Simulation summary

[r²SCAN+rVV10] SiHMe3 adsorbed on bare monoclinic HfO2(-111), coverage 0.76 per nm², intact: q_ads (Bader, net) = 0.05 e, vacuum level shift ΔE_vac due to adsorption = -0.64 eV
[rev-vdW-DF2] adsorbed Ru(CH₂C(CH)CH₂)(CO)₃ on the (101̄5) surface of ruthenium (remark: some starts fell apart, so it may be short-lived): total net Bader charge summed over the adsorbate atoms = -1.10 e, work function change upon adsorption at one adsorbate per 1.69 nm² = 0.20 eV, highest harmonic vibrational frequency of the adsorbate = 3064 cm^-1
[r²SCAN+rVV10] hydroxylated rutile SnO₂(110) with 4.7 terminal OH and 4.7 bridging OH per nm², with O₂ adsorbed, coverage 0.78 per nm², intact: q_ads (Bader, net) = -0.01 e, vacuum level shift ΔE_vac due to adsorption = -0.01 eV, absolute value of the Hirshfeld magnetic moment on the adsorbate = 1.98 Bohr magnetons
[r²SCAN+rVV10] SiH₂Cl₂ on α-cristobalite SiO₂(101) with 2.4 trimethylsiloxy and 2.4 OH groups per nm², coverage 0.61 per nm², intact (remark: distant slab atoms move, so it may depend on the cell's size; one of several forms of this termination): q_ads (Bader, net) = 0.00 e, vacuum level shift ΔE_vac due to adsorption = 0.23 eV
[rev-vdW-DF2] MoI adsorbed on Mo(110) with an N precoverage of 10.7 nm⁻², 1.12 nm² cell (remark: the layer rearranges into a lower form than its reference): total net Bader charge summed over the adsorbate atoms = 1.38 e, adsorption-induced work function change = -0.62 eV, highest harmonic vibrational frequency of the adsorbate = 337 cm^-1
[r²SCAN+rVV10] Hf(NEtMe)4 adsorbed on fluorinated α-Al2O3(0001), with 15.3 bridging F per nm², coverage 0.73 per nm², intact: q_ads (Bader, net) = 0.05 e, vacuum level shift ΔE_vac due to adsorption = 0.07 eV
[rev-vdW-DF2] surface-bound MoO on silicon-terminated Mo₅Si₃(110): total net Bader charge summed over the adsorbate atoms = 0.20 e, work function change upon adsorption at one adsorbate per 1.01 nm² = 0.60 eV, highest harmonic vibrational frequency of the adsorbate = 943 cm^-1
[rev-vdW-DF2] Ti(HN(CH3)2)CpN adsorbed on N/Ti-terminated TiN(100): total net Bader charge summed over the adsorbate atoms = -0.13 e, work function change upon adsorption at one adsorbate per 1.34 nm² = -0.27 eV, highest harmonic vibrational frequency of the adsorbate = 3158 cm^-1
[r²SCAN+rVV10] GaN(0001) with three Cl for every four top Ga atoms and adsorbed TiCl₄, coverage 0.95 per nm², intact (remark: the slab has an unscreened polarization field): q_ads (Bader, net) = 0.00 e, vacuum level shift ΔE_vac due to adsorption = 0.00 eV
[rev-vdW-DF2] Al(N(CH3)2)(Me-amd) adsorbed on Al/Rh-terminated RhAl(110), Me-amd: N,N'-dimethylacetamidinate: total net Bader charge summed over the adsorbate atoms = 0.46 e, work function change upon adsorption at one adsorbate per 1.77 nm² = -0.99 eV, highest harmonic vibrational frequency of the adsorbate = 3053 cm^-1
[r²SCAN+rVV10] NH adsorbed on hydroxylated anatase TiO2(001), with 4.7 terminal OH per nm², coverage 0.78 per nm², intact (remark: the real surface's reconstruction is left out; at best metastable, as a reacted form is lower in r2SCAN+rVV10): q_ads (Bader, net) = -0.24 e, vacuum level shift ΔE_vac due to adsorption = -0.15 eV, absolute value of the Hirshfeld magnetic moment on the adsorbate = 0.00 Bohr magnetons
[r²SCAN+rVV10] atomic Cl adsorbed on AlN(10-10), with one F on each top Al and one H on each top N, coverage 1.08 per nm²: q_ads (Bader, net) = 0.01 e, vacuum level shift ΔE_vac due to adsorption = -0.11 eV, absolute value of the Hirshfeld magnetic moment on the adsorbate = 0.96 Bohr magnetons
[rev-vdW-DF2] Ru(chd)(CO)3 adsorbed on Ru/Si-terminated CsCl-type RuSi(110) precovered with 12.9 Si per nm², 1.7 nm² cell, chd: 1,3-cyclohexadiene: total net Bader charge summed over the adsorbate atoms = -0.11 e, adsorption-induced work function change = 0.26 eV, highest harmonic vibrational frequency of the adsorbate = 3053 cm^-1
[r²SCAN+rVV10] H2O adsorbed on 4H-SiC(0001), with one OH on each top Si atom, coverage 1.02 per nm², intact (remark: an idealized termination): q_ads (Bader, net) = 0.02 e, vacuum level shift ΔE_vac due to adsorption = 0.23 eV
[rev-vdW-DF2] CHCHCHCHCC(ads) on Cu(111): total net Bader charge summed over the adsorbate atoms = -0.93 e, work function change upon adsorption at one adsorbate per 0.9 nm² = -0.66 eV, highest harmonic vibrational frequency of the adsorbate = 3062 cm^-1
[rev-vdW-DF2] CHC adsorbate on the Si/Ti-terminated Ti₅Si₃(0001) facet (remark: the program warned about an electronic state): total net Bader charge summed over the adsorbate atoms = -1.93 e, work function change upon adsorption at one adsorbate per 1.44 nm² = 0.01 eV, highest harmonic vibrational frequency of the adsorbate = 2973 cm^-1
[r²SCAN+rVV10] trimethyl(pyrrolidino)silane adsorbed on amorphous Si2N2O with 1.7 NH2, 3.4 OH and 3.4 NH per nm², coverage 0.85 per nm², intact (remark: one small patch, and a learned potential made the glass; the surface is metastable, as it has a lower form): q_ads (Bader, net) = 0.03 e, vacuum level shift ΔE_vac due to adsorption = -0.20 eV
[r²SCAN+rVV10] Cr(CO)6 adsorbed on bare NiAl(110), coverage 1.08 per nm², intact (remark: at best metastable, as a reacted form is lower in r2SCAN+rVV10): q_ads (Bader, net) = -1.46 e, work function change upon adsorption = 0.04 eV
[rev-vdW-DF2] surface-bound CH₃CHCH on silicon-terminated TaSi₂(101̄2): total net Bader charge summed over the adsorbate atoms = -0.86 e, work function change upon adsorption at one adsorbate per 1.53 nm² = -0.42 eV, highest harmonic vibrational frequency of the adsorbate = 3022 cm^-1
[r²SCAN+rVV10] (2,4-dimethylpentadienyl)(ethylcyclopentadienyl)ruthenium adsorbed on Si(100)-(2×1), with one H on each dimer atom, coverage 0.85 per nm², intact: q_ads (Bader, net) = 0.00 e, vacuum level shift ΔE_vac due to adsorption = -0.42 eV
[rev-vdW-DF2] CH₃C(C)C(ads) on Rh(111): total net Bader charge summed over the adsorbate atoms = -0.56 e, work function change upon adsorption at one adsorbate per 1.01 nm² = -0.46 eV, highest harmonic vibrational frequency of the adsorbate = 3027 cm^-1
[rev-vdW-DF2] atomic Ti adsorbed on Si-terminated, (111)-oriented C54-TiSi₂ precovered with 8.8 × 10¹⁴ Si atoms/cm², 1.36 nm² cell: total net Bader charge summed over the adsorbate atoms = 1.08 e, adsorption-induced work function change = -0.26 eV, highest harmonic vibrational frequency of the adsorbate = 290 cm^-1
[r²SCAN+rVV10] HBr adsorbate on a substrate-free MoS₂ monolayer, coverage 0.72 per nm², intact: q_ads (Bader, net) = -0.02 e, vacuum level shift ΔE_vac due to adsorption = 0.22 eV
[r²SCAN+rVV10] atomic H adsorbed on β-Si3N4(0001) with 6.0 Si-H and 6.0 NH per nm², coverage 0.67 per nm²: q_ads (Bader, net) = -0.01 e, vacuum level shift ΔE_vac due to adsorption = 0.04 eV, absolute value of the Hirshfeld magnetic moment on the adsorbate = 0.76 Bohr magnetons
[rev-vdW-DF2] CH2CHCH(CH2)O adsorbed on Ir(111): total net Bader charge summed over the adsorbate atoms = -0.57 e, work function change upon adsorption at one adsorbate per 1.03 nm² = -0.58 eV, highest harmonic vibrational frequency of the adsorbate = 3020 cm^-1
[rev-vdW-DF2] Ti(CH3)Cp adsorbed on Si-terminated TiSi(210) (axes b < c < a): total net Bader charge summed over the adsorbate atoms = 0.19 e, work function change upon adsorption at one adsorbate per 0.97 nm² = -0.71 eV, highest harmonic vibrational frequency of the adsorbate = 3149 cm^-1
[r²SCAN+rVV10] Hf(NMe2)4 adsorbed on bare amorphous InGaZnO4, coverage 0.86 per nm², intact (remark: partly dissociated, with a bond stretched by over 18%; one small patch, and a learned potential made the glass): q_ads (Bader, net) = 0.31 e, vacuum level shift ΔE_vac due to adsorption = -1.49 eV
[rev-vdW-DF2] adsorbed CH₂N(CH₂)CHCH on the Ni-terminated (100) surface of δ-Ni₂Si (axis convention b < a < c): total net Bader charge summed over the adsorbate atoms = -1.27 e, work function change upon adsorption at one adsorbate per 1.05 nm² = -0.58 eV, highest harmonic vibrational frequency of the adsorbate = 3048 cm^-1
[rev-vdW-DF2] Ta(NH₂)Cl₅_ad on N-term. ε-TaN(101̄1) (remark: some starts fell apart, so it may be short-lived): total net Bader charge summed over the adsorbate atoms = -1.15 e, work function change upon adsorption at one adsorbate per 1.12 nm² = 0.66 eV, highest harmonic vibrational frequency of the adsorbate = 3340 cm^-1
[r²SCAN+rVV10] H2 adsorbed on bare InP(110), coverage 0.68 per nm², intact: q_ads (Bader, net) = 0.00 e, vacuum level shift ΔE_vac due to adsorption = -0.06 eV
[rev-vdW-DF2] surface-bound SiCl₃ on silicon-terminated Mo₃Si(110): total net Bader charge summed over the adsorbate atoms = -0.47 e, work function change upon adsorption at one adsorbate per 1.35 nm² = 0.54 eV, highest harmonic vibrational frequency of the adsorbate = 482 cm^-1
[rev-vdW-DF2] SiClOH/MoSi₂(101̄1) (hexagonal phase, Si termination): total net Bader charge summed over the adsorbate atoms = -0.50 e, work function change upon adsorption at one adsorbate per 1.07 nm² = -0.19 eV, highest harmonic vibrational frequency of the adsorbate = 3500 cm^-1